LuCd2 (P6/mmm) was studied in PBEsol + Boltzmann transport with electron-phonon scattering (remark: the same calculation in r2SCAN missed its lab check; the lattice has imaginary phonons at 295 K in one or more functionals; the phonons aren't converged), where its a-axis phonon-limited resistivity at 295 K equals 17.6 uOhm cm, its phonon-limited electrical resistivity along c at 295 K equals 13.2 uOhm cm, its electron-phonon resistivity ρe-ph at 295 K (inverse of the orientationally averaged conductivity) equals 15.8 uOhm cm and its EMFP at 295 K (ρλ product / phonon-limited resistivity) equals 6.91 nm.
CsCl-type ruthenium monoaluminide was studied in r2SCAN + Boltzmann transport (remark: this method missed its lab check), where its resistivity due to electron-phonon scattering at 295 K equals 6.68 uOhm cm, its resistivity due to electron-phonon scattering at 373 K equals 8.65 uOhm cm and its resistivity due to electron-phonon scattering at 673 K equals 16.1 uOhm cm.
Within r2SCAN + Boltzmann transport with electron-phonon scattering, HgIn (R-3m) (remark: this method missed its lab check) is found to have an a-axis phonon-limited resistivity at 295 K of 17.0 uOhm cm, a phonon-limited electrical resistivity along c at 295 K of 13.9 uOhm cm, an electron-phonon resistivity ρe-ph at 295 K (inverse of the orientationally averaged conductivity) of 15.8 uOhm cm and an EMFP at 295 K (ρλ product / phonon-limited resistivity) of 5.28 nm.
Within RPBE + Boltzmann transport, ThCr2Si2-type Ir2Si2Y (remark: the same calculation in r2SCAN missed its lab check) is found to have an a-axis phonon-limited resistivity at 295 K of 27.7 uOhm cm, a phonon-limited electrical resistivity along c at 295 K of 12.1 uOhm cm and a direction-averaged phonon-limited resistivity at 295 K of 19.4 uOhm cm.
Rh2Si2Y (I4/mmm) was studied in r2SCAN + Boltzmann transport (remark: this method missed its lab check), where its a-axis phonon-limited resistivity at 295 K equals 25.7 uOhm cm, its phonon-limited electrical resistivity along c at 295 K equals 11.9 uOhm cm and its direction-averaged phonon-limited resistivity at 295 K equals 18.5 uOhm cm.
Within r2SCAN + Boltzmann transport with electron-phonon scattering, L12 Al3Lu (remark: this method missed its lab check) is found to have a resistivity due to electron-phonon scattering at 295 K of 6.78 uOhm cm and an EMFP at 295 K (ρλ product / phonon-limited resistivity) of 19.5 nm.
Within PBEsol + Boltzmann transport with electron-phonon scattering, Zr3Al (Pm-3m) (remark: the same calculation in r2SCAN missed its lab check) is found to have a resistivity due to electron-phonon scattering at 295 K of 31.1 uOhm cm and an EMFP at 295 K (ρλ product / phonon-limited resistivity) of 4.61 nm.
Within RPBE + Boltzmann transport with electron-phonon scattering, Heusler AlHfNi2 (Fm-3m) (remark: the same calculation in r2SCAN missed its lab check) is found to have a resistivity due to electron-phonon scattering at 295 K of 36.2 uOhm cm and an EMFP at 295 K (ρλ product / phonon-limited resistivity) of 2.67 nm.
Within RPBE + Boltzmann transport with electron-phonon scattering, Os (P63/mmc) is found to have an a-axis phonon-limited resistivity at 295 K of 9.03 uOhm cm, a phonon-limited electrical resistivity along c at 295 K of 6.10 uOhm cm, an electron-phonon resistivity ρe-ph at 295 K (inverse of the orientationally averaged conductivity) of 7.79 uOhm cm and an EMFP at 295 K (ρλ product / phonon-limited resistivity) of 7.29 nm.
Within RPBE + Boltzmann transport with electron-phonon scattering, InMg (P4/mmm) (remark: the same calculation in r2SCAN missed its lab check) is found to have an a-axis phonon-limited resistivity at 295 K of 5.71 uOhm cm, a phonon-limited electrical resistivity along c at 295 K of 7.13 uOhm cm, an electron-phonon resistivity ρe-ph at 295 K (inverse of the orientationally averaged conductivity) of 6.11 uOhm cm and an EMFP at 295 K (ρλ product / phonon-limited resistivity) of 13.1 nm.
Within RPBE + Boltzmann transport, Heusler CuRh2Sn (remark: the same calculation in r2SCAN missed its lab check) is found to have a resistivity due to electron-phonon scattering at 295 K of 5.45 uOhm cm, a resistivity due to electron-phonon scattering at 373 K of 6.93 uOhm cm and a resistivity due to electron-phonon scattering at 673 K of 12.2 uOhm cm.
Within r2SCAN + Boltzmann transport with electron-phonon scattering, indium monobismuthide (P4/nmm) (remark: this method missed its lab check; without dispersion, so weakly bound layers or chains may lie too far apart) is found to have an a-axis phonon-limited resistivity at 295 K of 41.1 uOhm cm, a phonon-limited electrical resistivity along c at 295 K of 77.7 uOhm cm, an electron-phonon resistivity ρe-ph at 295 K (inverse of the orientationally averaged conductivity) of 48.8 uOhm cm and an EMFP at 295 K (ρλ product / phonon-limited resistivity) of 6.97 nm.
RhB (P63/mmc) was studied in RPBE + Boltzmann transport with electron-phonon scattering (remark: the same calculation in r2SCAN missed its lab check), where its a-axis phonon-limited resistivity at 295 K equals 9.54 uOhm cm, its phonon-limited electrical resistivity along c at 295 K equals 6.38 uOhm cm, its electron-phonon resistivity ρe-ph at 295 K (inverse of the orientationally averaged conductivity) equals 8.18 uOhm cm and its EMFP at 295 K (ρλ product / phonon-limited resistivity) equals 22.9 nm.
D022 vanadium trialuminide (tetragonal D0_22-ordered, space group I4/mmm (No. 139)) was studied in PBEsol + Boltzmann transport (remark: the same calculation in r2SCAN missed its lab check), where its a-axis phonon-limited resistivity at 295 K equals 36.1 uOhm cm, its phonon-limited electrical resistivity along c at 295 K equals 25.2 uOhm cm and its direction-averaged phonon-limited resistivity at 295 K equals 31.6 uOhm cm.
C11b CuHf2 was studied in RPBE + Boltzmann transport with electron-phonon scattering (remark: the same calculation in r2SCAN missed its lab check), where its a-axis phonon-limited resistivity at 295 K equals 25.9 uOhm cm, its phonon-limited electrical resistivity along c at 295 K equals 35.9 uOhm cm, its electron-phonon resistivity ρe-ph at 295 K (inverse of the orientationally averaged conductivity) equals 28.5 uOhm cm and its EMFP at 295 K (ρλ product / phonon-limited resistivity) equals 6.73 nm.
MgIn3 (Pm-3m) was studied in r2SCAN + spin-orbit coupling + Boltzmann transport (remark: the same calculation in r2SCAN missed its lab check), where its resistivity due to electron-phonon scattering at 295 K equals 8.28 uOhm cm, its resistivity due to electron-phonon scattering at 373 K equals 10.6 uOhm cm and its resistivity due to electron-phonon scattering at 673 K equals 19.9 uOhm cm.
Within r2SCAN + Boltzmann transport with electron-phonon scattering, SrTl (Pm-3m) (remark: this method missed its lab check; the phonons aren't converged) is found to have a resistivity due to electron-phonon scattering at 295 K of 33.6 uOhm cm and an EMFP at 295 K (ρλ product / phonon-limited resistivity) of 4.08 nm.
Within r2SCAN + Boltzmann transport with electron-phonon scattering, GaZr (I41/amd) (remark: this method missed its lab check) is found to have an a-axis phonon-limited resistivity at 295 K of 25.3 uOhm cm, a phonon-limited electrical resistivity along c at 295 K of 65.2 uOhm cm, an electron-phonon resistivity ρe-ph at 295 K (inverse of the orientationally averaged conductivity) of 31.8 uOhm cm and an EMFP at 295 K (ρλ product / phonon-limited resistivity) of 6.28 nm.
Within RPBE + Boltzmann transport, RuSb (Pnma) (remark: the same calculation in r2SCAN missed its lab check; the mean free path is too short for Boltzmann transport to be reliable) is found to have an a-axis phonon-limited resistivity at 295 K of 118 uOhm cm, an electron-phonon resistivity at 295 K along [010] of 40.8 uOhm cm, a phonon-limited electrical resistivity along c at 295 K of 83.7 uOhm cm and a direction-averaged phonon-limited resistivity at 295 K of 66.8 uOhm cm.
D022 Pd3Ta was studied in r2SCAN + spin-orbit coupling + Boltzmann transport (remark: the same calculation in r2SCAN missed its lab check), where its a-axis phonon-limited resistivity at 295 K equals 9.25 uOhm cm, its phonon-limited electrical resistivity along c at 295 K equals 13.4 uOhm cm and its direction-averaged phonon-limited resistivity at 295 K equals 10.3 uOhm cm.
LiPt (P-6m2) was studied in RPBE + Boltzmann transport with electron-phonon scattering (remark: the same calculation in r2SCAN missed its lab check), where its a-axis phonon-limited resistivity at 295 K equals 3.58 uOhm cm, its phonon-limited electrical resistivity along c at 295 K equals 11.4 uOhm cm, its electron-phonon resistivity ρe-ph at 295 K (inverse of the orientationally averaged conductivity) equals 4.64 uOhm cm and its EMFP at 295 K (ρλ product / phonon-limited resistivity) equals 23.0 nm.
Within PBEsol + Boltzmann transport with electron-phonon scattering, Pd2Ta (Immm) (lattice parameters a < b < c) (remark: the same calculation in r2SCAN missed its lab check) is found to have an a-axis phonon-limited resistivity at 295 K of 11.0 uOhm cm, an electron-phonon resistivity at 295 K along [010] of 10.6 uOhm cm, a phonon-limited electrical resistivity along c at 295 K of 26.9 uOhm cm, an electron-phonon resistivity ρe-ph at 295 K (inverse of the orientationally averaged conductivity) of 13.5 uOhm cm and an EMFP at 295 K (ρλ product / phonon-limited resistivity) of 6.90 nm.
MgRu2Sc3 (P4/mmm) was studied in r2SCAN + spin-orbit coupling + Boltzmann transport (remark: the same calculation in r2SCAN missed its lab check), where its a-axis phonon-limited resistivity at 295 K equals 13.1 uOhm cm, its phonon-limited electrical resistivity along c at 295 K equals 10.8 uOhm cm and its direction-averaged phonon-limited resistivity at 295 K equals 12.2 uOhm cm.
L12 LuPd3 was studied in RPBE + Boltzmann transport with electron-phonon scattering (remark: the same calculation in r2SCAN missed its lab check), where its resistivity due to electron-phonon scattering at 295 K equals 10.3 uOhm cm and its EMFP at 295 K (ρλ product / phonon-limited resistivity) equals 13.2 nm.
Au2Si2Y (I4/mmm) was studied in r2SCAN + Boltzmann transport (remark: this method missed its lab check), where its a-axis phonon-limited resistivity at 295 K equals 18.7 uOhm cm, its phonon-limited electrical resistivity along c at 295 K equals 17.5 uOhm cm and its direction-averaged phonon-limited resistivity at 295 K equals 18.3 uOhm cm.
MgAg2In (Fm-3m) was studied in r2SCAN + Boltzmann transport with electron-phonon scattering (remark: this method missed its lab check; the lattice has imaginary phonons at 295 K in one or more functionals), where its resistivity due to electron-phonon scattering at 295 K equals 6.04 uOhm cm and its EMFP at 295 K (ρλ product / phonon-limited resistivity) equals 20.0 nm.
body-centered cubic elemental rubidium was studied in RPBE + Boltzmann transport with electron-phonon scattering, where its resistivity due to electron-phonon scattering at 295 K equals 15.8 uOhm cm and its EMFP at 295 K (ρλ product / phonon-limited resistivity) equals 17.4 nm.
Within r2SCAN + spin-orbit coupling + Boltzmann transport, cuprostibite (dicopper antimonide) (remark: the same calculation in r2SCAN missed its lab check) is found to have an a-axis phonon-limited resistivity at 295 K of 9.05 uOhm cm, a phonon-limited electrical resistivity along c at 295 K of 11.9 uOhm cm and a direction-averaged phonon-limited resistivity at 295 K of 9.84 uOhm cm.
ScIr3B (Pm-3m) was studied in r2SCAN + Boltzmann transport with electron-phonon scattering (remark: this method missed its lab check), where its resistivity due to electron-phonon scattering at 295 K equals 28.0 uOhm cm and its EMFP at 295 K (ρλ product / phonon-limited resistivity) equals 5.02 nm.
tantalum heminitride (P-3m1) was studied in RPBE + Boltzmann transport (remark: the same calculation in r2SCAN missed its lab check), where its a-axis phonon-limited resistivity at 295 K equals 21.0 uOhm cm, its phonon-limited electrical resistivity along c at 295 K equals 12.6 uOhm cm and its direction-averaged phonon-limited resistivity at 295 K equals 17.1 uOhm cm.
Within RPBE + Boltzmann transport with electron-phonon scattering, AgCa (Cmcm) (lattice constants a < c < b) (remark: the same calculation in r2SCAN missed its lab check) is found to have an a-axis phonon-limited resistivity at 295 K of 14.5 uOhm cm, an electron-phonon resistivity at 295 K along [010] of 11.7 uOhm cm, a phonon-limited electrical resistivity along c at 295 K of 6.93 uOhm cm, an electron-phonon resistivity ρe-ph at 295 K (inverse of the orientationally averaged conductivity) of 10.1 uOhm cm and an EMFP at 295 K (ρλ product / phonon-limited resistivity) of 14.3 nm.
Within r2SCAN + Boltzmann transport, Ag2AlSc (Fm-3m) (remark: this method missed its lab check) is found to have a resistivity due to electron-phonon scattering at 295 K of 17.3 uOhm cm, a resistivity due to electron-phonon scattering at 373 K of 22.1 uOhm cm and a resistivity due to electron-phonon scattering at 673 K of 40.0 uOhm cm.